Relaxed structures from a DFT study of the gas-phase oxidative addition Ir(hfac)(CO)2 + SiH2Cl2 → Ir(SiH2Cl)(hfac)Cl(CO)2; hfac: hexafluoroacetylacetonate

They can include metastable forms and fragments. Learned potentials proposed many of the starting structures.

A free molecule (7 C, 2 Cl, 6 F, 3 H, 1 Ir, 4 O and 1 Si atoms, singlet), relaxed in ωB97X-D3(BJ):
24
pbc="F F F"
Ir 0.659 0.474 1.268
C 1.254 0.032 2.991
O 1.58 -0.236 4.042
C 2.412 0.846 0.612
O 3.444 1.079 0.209
Cl -1.543 0.208 1.981
O -0.126 1.055 -0.545
C -0.716 0.295 -1.375
C -0.798 -1.089 -1.413
H -1.37 -1.549 -2.214
C -0.121 -1.928 -0.501
O 0.571 -1.604 0.483
C -0.163 -3.458 -0.744
F 1.04 -3.869 -1.183
F -1.079 -3.809 -1.659
F -0.44 -4.104 0.392
C -1.385 1.115 -2.501
F -2.068 0.344 -3.36
F -0.445 1.775 -3.195
F -2.232 2.01 -1.981
Si 0.294 2.656 2.053
H -0.152 2.663 3.462
H -0.662 3.328 1.154
Cl 2.047 3.764 2.025
